Calculated properties

LDA gives CaMg$_{2}$Cd$_{2}$ intermetallic in I4/mmm, #139 (on the lattice of CaMg2Zn2) a density of states within about 0.2 eV of the Fermi level of 0.503 states/eV per atom.
rVV10 gives sudovikovite (PtSe$_{2}$) a density of states within about 0.2 eV of the Fermi level of 0.265 states/eV per atom and a mean Fermi velocity of 3.934 10⁵ m/s.
HSE06 predicts that MnPtCoNi$_{5}$ intermetallic in P4/mmm, #123 has a density of states within about 0.2 eV of the Fermi level of 0.446 states/eV per atom, a spin polarisation near the Fermi level of -65.69 % and a largest spin moment on one atom of 4.000 μB.
r2SCAN predicts that HfTaGa intermetallic in Fmmm, #69 has a density of states within about 0.2 eV of the Fermi level of 0.327 states/eV per atom, a Drude plasma energy (mean over directions) of 3.172 eV and a resistivity times mean free path, ρλ (mean over directions) of 25.22 10⁻¹⁶ Ω m².
r2SCAN+D3(BJ) predicts that Nb$_{5}$Pd intermetallic in Cmmm, #65 (+1% biaxial strain in the (010) plane) has a density of states within about 0.2 eV of the Fermi level of 0.813 states/eV per atom, an energy relative to the unstrained cell of 2.765 meV/atom and a mean in-plane stress, positive in tension of 2.610 GPa.
vdW-DF-cx predicts that Cu2ZnAl in Fm-3m (on the lattice of Ir2ZnAl) has a density of states within about 0.2 eV of the Fermi level of 0.179 states/eV per atom and a mean Fermi velocity of 14.06 10⁵ m/s.
PBEsol gives ZnSe (zinc selenide) in Fm$\bar{3}$m, #225 a density of states within about 0.2 eV of the Fermi level of 0.346 states/eV per atom, a mean Fermi velocity of 5.024 10⁵ m/s, a shear modulus (Hill average) of 38.27 GPa, a Young's modulus (Hill average) of 99.66 GPa, an energy relative to the wurtzite structure of 252.2 meV/atom and a Poisson's ratio (Hill average) of 0.302. Experiment gives ZnSe (F-43m) a shear modulus of 29.1 GPa and a Young's modulus of 70.97 GPa. Experiment gives ZnSe (sphalerite, F-43m) a Poisson's ratio of 0.28 (CVD material).
PBEsol gives VCr$_{3}$B$_{2}$ (vanadium chromium boride) in Fmm2, #42 a density of states within about 0.2 eV of the Fermi level of 0.827 states/eV per atom.